crystal & space group & system & method & result \\
\hline
In3Te2 & P-3m1 & - & r²SCAN+rVV10 & volume 30.5 Å³/atom \\
K$_3$Ba(CN$_2$)(OCN)$_3$ & P1, #1 & - & r2SCAN & theoretical band gap 3.28 eV \\
BaGe$_4$O$_9$ & P321, #150 & - & r2SCAN & shear modulus 49 GPa; Young's modulus 126 GPa \\
Mg3V2O5 & C2/m & - & r²SCAN+U & theoretical least direct gap 2.68 eV \\
(10-13)-oriented YZrWOs$_3$ surface & P6$_3$mc, #186 & - & r2SCAN & surface energy 2.50 J/m2 \\
Ba$_2$Zr$_6$BCl$_{17}$ & I4/m, #87 & neutral Cl vacancy (V$_\text{Cl}$), μ_Cl at the Cl-rich limit & r²SCAN+rVV10 & defect formation energy 4.23 eV \\
(40-1)-oriented NbTeCl surface & C2/m, #12 & - & r²SCAN+D4 & surface energy 0.27 J/m2 \\
(021)-oriented FeSb$_8$(BF$_4$)$_7$F$_{36}$ surface & Cm, #8 & - & r²SCAN+rVV10 & surface energy 0.15 J/m2 \\
Ni$_6$SiO$_8$ & Fm-3m, #225 & - & r²SCAN+U & volume 9.5 Å³/atom \\
Se$_3$O$_4$ & P3$_1$21, #152 & - & r2SCAN & electronic permittivity by r2SCAN 4.19 \\
Hf$_{12}$Ti$_5$N$_{18}$ & P-3m1, #164 & - & r2SCAN & volume 11.4 Å³/atom \\
(01-12)-oriented AuScS$_2$ surface & R-3m, #166 & - & r2SCAN & ionization energy 5.94 eV \\